Calculated properties

[DD-PBE0 on HSE06 geometries] diamond cubic Si (Fd-3m), carbon in an interstitial position, charge +1, spin 1/2, about C2v symmetry, nucleus: Si with 4 Si at 2.35 to 2.36 Å, 7.02 Å from the atom with the most spin, mean of 4 alike: net spin on the atom (in its Voronoi cell) = 0.007 electrons